Simulation summary

Compound	Space group	Case	Theory	Remark	Result
trigonal Cu2 Sb2 Sr1	P-3m1	-	DFT-LDA	-	electronic DOS in a window of about ±0.2 eV centered on the Fermi energy 0.504 states/eV per atom
monoclinic Au1 Cl4 Tl1	C2/m	-	PBE+D3(BJ)	doubtful	electronic DOS in a window of about ±0.2 eV centered on the Fermi energy 0.186 states/eV per atom
orthorhombic In1 Ni2 Sb1	Pmn21	[001] axis strained uniaxially by -1.5%	GGA-PBEsol	-	electronic DOS in a window of about ±0.2 eV centered on the Fermi energy 0.415 states/eV per atom; E(ε) − E(0) 0.662 meV per atom; uniaxial stress (tension positive) -0.676 GPa
tetragonal S2 Sn1 Zn1	P4mm	-	SCAN	doubtful	electronic DOS in a window of about ±0.2 eV centered on the Fermi energy 0.109 states/eV per atom
cubic Ca3 Pb1	Pm-3m	(110) in-plane biaxial strain of +2%	WC	doubtful: the average over energy may be far from the value at the Fermi level itself, and can even change the other way	electronic DOS in a window of about ±0.2 eV centered on the Fermi energy 0.779 states/eV per atom; mean Fermi velocity ⟨vF⟩ 1.674 10⁵ m/s
rock-salt niobium carbide	-	-	GGA-PBE	-	electronic DOS in a window of about ±0.2 eV centered on the Fermi energy 0.361 states/eV per atom; mean Fermi velocity ⟨vF⟩ 8.208 10⁵ m/s
rhombohedral ordered Sn0.25Si0.25Ge0.5	R3m	(10-10) in-plane biaxial strain of +1%	PW91	-	electronic DOS in a window of about ±0.2 eV centered on the Fermi energy 0.041 states/eV per atom
tetragonal Hg1 N2 Ti2	P4mm	-	GGA-PBEsol	doubtful: it relaxed to a cell whose proportions differ from the given one's by over 8%	electronic DOS in a window of about ±0.2 eV centered on the Fermi energy 0.418 states/eV per atom